Mo2S4SeTeW, ultrathin sheet by PBE+rVV10L (remark: doubtful: it includes the strain energy of another functional's geometry) => mixing enthalpy ΔH_mix with respect to WMo2S4Se2 and WMo2S4Te2 in the same 2D structure 6.933 meV/atom